F-43m InSb containing 4.5×10²⁰ cm⁻³ of Ca_In defects (3.12% of In sites), periodic dopants (q = 0), undoped r2SCAN+rVV10 cell
functional: r²SCAN
remark: not checked against measurements
change from spin-orbit coupling in the Fermi level's depth in the band (undoped host with as many holes in rigid bands): 0.161 eV

BP (F-43m) at 3.12% Si occupancy of the B site (1.3×10²¹ Si atoms per cm³), neutral dopants in a periodic supercell, undoped r2SCAN lattice parameters
functional: r²SCAN
remark: not checked against measurements
change from spin-orbit coupling in the Fermi level's depth in the band (undoped host with as many electrons in rigid bands): 0.000 eV